Simulation summary

Compound	Space group	Functional	Formation energy per atom [eV/atom]
BaYbCo4O7	Pna21	r²SCAN+U	-2.0
SrCdGe	Pnma	r2SCAN meta-GGA	-0.6